compound & space group & case & theory & result \\
\hline
monoclinic Pd$_{2}$BaS$_{4}$ & P2$_{1}$/m, No. 11 & $\mathrm{F_{S}}$ center, site 2e at 0.8 0.25 0.51 & r²SCAN with HSE06 band edges & free-to-bound emission linewidth at 300 K (hole capture in charge state -1) 0.32 eV \\
quartz (SiO$_{2}$) & P3$_{2}$21, No. 154 & $\mathrm{N_{O}}$-$\mathrm{P_{Si}}$ complex & HSE06 & E$_{b}$ (E$_{F}$ at the VBM, positive = bound) -0.99 eV; E$_{b}$ (E$_{F}$ at midgap, positive = bound) 2.42 eV; E$_{b}$ (neutral defects, positive = bound) 5.07 eV \\
orthorhombic CrAlS$_{3}$ & Cmc2$_{1}$, No. 36 & - & HSE06 & theoretical monolayer bandgap E$_{g}$ 2.31 eV \\
Y2SiO5 & P21/c & N on O's site, site 4e at 0.29 0.07 0.34 & HSE06 & transition level ε(3+/2+) measured from the VBM 1.47 eV; transition level ε(3+/2+) measured down from the CBM 5.05 eV; acceptor ionization energy (0/−) 2.12 eV; transition level ε(0/−) measured down from the CBM 4.40 eV \\
monoclinic Dy$_{2}$O$_{3}$ & - & $\mathrm{Mg_{Dy}}$ center, site 4i at 0.47 0 0.19, in the growth that favours it most & r²SCAN with HSE06 band edges & formation energy in the +1 charge state with the Fermi level at the valence band maximum 1.74 eV; formation energy in the 0 charge state with the Fermi level at the valence band maximum 1.76 eV; formation energy in the -1 charge state with the Fermi level at the valence band maximum 2.72 eV \\
triclinic Na$_{2}$KP$_{3}$O$_{9}$(100) & P-1, No. 2 & O termination above KO$_{2}$, from the bulk band edges & HSE06 & ionization potential 7.97 eV \\
monoclinic Pt$_{4}$B$_{3}$(110) & C2/c, No. 15 & B termination above Pt and PtB & r2SCAN & vertical relaxation of surface boron (negative towards the centre of the slab) -0.41 Å \\
monoclinic Al$_{2}$Y$_{4}$O$_{9}$ & - & $\mathrm{Er_{Y}}$ center, site 4e at 0.28 0.09 0.81, in the growth that favours it most & r²SCAN with HSE06 band edges & formation energy in the 0 charge state with the Fermi level at the valence band maximum 0.12 eV \\
Ni2Pt7 & P-31m & (10-11) surface, ending in NiPt2 over 3 Pt & r2SCAN & work function 5.22 eV \\
rhombohedral PtMgBa$_{2}$ & R3m, No. 160 & - & r²SCAN+rVV10 & single-layer strain on separation from the parent crystal 0.0 %; interlayer spacing in the crystal 8.44 Å; distance of closest approach between atoms of different layers 4.86 Å \\
wurtzite GaN & P63mc & Al on Ga's site next to Fe on Ga's site & r2SCAN & acceptor ionization energy (0/−) 2.48 eV \\
Cu3SbSe3 & Pnma & Cu vacancy, site 4c at 0.21 0.25 0.05 & HSE06 & acceptor ionization energy (0/−) 0.03 eV; transition level ε(0/−) measured down from the CBM 1.29 eV \\
tetragonal CdTl$_{2}$GeTe$_{4}$(110) & I-42m, No. 121 & half a plane of Tl termination above Te, from the bulk band edges & r²SCAN+rVV10 & ionization potential 4.30 eV \\
W5Ge3 & I4/mcm & (100) surface, ending in W over Ge & r2SCAN & isotropic surface stress f (tensile positive) 2.8 N/m \\
chalcopyrite AgGaS2 & I-42d & interstitial S & r²SCAN with HSE06 band edges & ZPL (e⁻ capture at q = +1) 1.66 eV; E$_{rel}$ (e⁻ capture at q = +1) 0.20 eV; average phonon energy ⟨ħω⟩ for electron trapping at a defect of charge +1 38 meV; classical electron capture barrier for charge state +1 2.60 eV; peak emission energy E$_{em}$ for electron capture at charge +1 (if radiative) 1.46 eV; photoluminescence linewidth at 300 K for recombination of a conduction-band electron with the defect in charge state +1 0.26 eV \\
GaLiSi$_{2}$O$_{6}$ clinopyroxene(100) & C2/c, No. 15 & O termination above O and Si and, on the other side, O termination above LiGa & r2SCAN & averaged surface energy E$_{surf}$ 1.02 J m-2; occupied surface-state level above the bulk VBM 1.02 eV; mean surface stress (f$_{xx}$ + f$_{yy}$)/2 (tension positive) -0.4 N/m \\